At the r2SCAN+rVV10 level, CrGeS3 [P21/m, monoclinic] shows a mean Bader basin volume V_Bader of Cr of 9.6 Å^3, a mean Bader basin volume V_Bader of Ge of 13.2 Å^3 and a mean Bader basin volume V_Bader of S of 23.7 Å^3.
According to r2SCAN+rVV10, Ga2Ba3Sb4 [C2/c, monoclinic] has a mean Bader basin volume V_Bader of Ba of 30.6 Å^3, a mean Bader basin volume V_Bader of Ga of 20.9 Å^3 and a mean Bader basin volume V_Bader of Sb of 46.9 Å^3.
According to r2SCAN+U, PtCoCa2O6 [P-1, triclinic] has a mean Bader basin volume V_Bader of Ca of 11.5 Å^3, a mean Bader basin volume V_Bader of Co of 7.4 Å^3, a mean Bader basin volume V_Bader of Pt of 11.6 Å^3 and a mean Bader basin volume V_Bader of O of 12.0 Å^3.
According to DFT-r2SCAN, Rh2Mg3Ca2 [C2/m, monoclinic] has a mean Bader basin volume V_Bader of Ca of 15.3 Å^3, a mean Bader basin volume V_Bader of Mg of 11.1 Å^3 and a mean Bader basin volume V_Bader of Rh of 44.2 Å^3.
At the r2SCAN+rVV10 level, KMg2(HPO4)(PO4)·15H2O [P1, triclinic] shows a mean Bader basin volume V_Bader of K of 20.6 Å^3, a mean Bader basin volume V_Bader of Mg of 4.8 Å^3, a mean Bader basin volume V_Bader of H of 1.7 Å^3, a mean Bader basin volume V_Bader of P of 2.9 Å^3 and a mean Bader basin volume V_Bader of O of 17.5 Å^3.
At the r2SCAN+rVV10 level, SnCs2P2 [Ibam, orthorhombic] shows a mean Bader basin volume V_Bader of Cs of 41.1 Å^3, a mean Bader basin volume V_Bader of Sn of 20.8 Å^3 and a mean Bader basin volume V_Bader of P of 40.0 Å^3.
According to r2SCAN+U, CrCaO3 [C2/c, monoclinic] has a mean Bader basin volume V_Bader of Ca of 11.1 Å^3, a mean Bader basin volume V_Bader of Cr of 6.6 Å^3 and a mean Bader basin volume V_Bader of O of 11.6 Å^3.
According to r2SCAN+U+rVV10, CoNaCsI4 [P21/m, monoclinic] has a mean Bader basin volume V_Bader of Cs of 40.6 Å^3, a mean Bader basin volume V_Bader of Na of 11.2 Å^3, a mean Bader basin volume V_Bader of Co of 14.9 Å^3 and a mean Bader basin volume V_Bader of I of 53.2 Å^3.